## H-adatom-decorated Ta_Mo in isolated 1L 2H-MoTe2
HSE06 results
remark: the same atoms are lower as another defect; not checked against measurements
binding energy (positive if they attract) (between neutral defects): 1.15 eV

## H-adatom-decorated Zr_Mo in isolated 1L 2H-MoS2
r²SCAN+rVV10 results
remark: the same atoms are lower as another defect; not checked against measurements
binding energy (positive if they attract) (between neutral defects): 1.44 eV

## Pd2Al3 (space group No. 164), Pd–Al vacancy pair
r2SCAN results
remark: not checked against measurements
binding energy (positive if they attract) (Al vacancy and Pd vacancy): 0.27 eV

## O on Se's site beside O on Se's site in the same plane in free-standing monolayer 2H-WSe2
rev-vdW-DF2 results
remark: not checked against measurements
binding energy (positive if they attract) (between neutral defects): -0.06 eV

## a vacancy of S beside a vacancy of S across the layer in free-standing monolayer 1T-PtS2
r²SCAN+rVV10 results
remark: not checked against measurements
binding energy (positive if they attract) (between neutral defects): -0.42 eV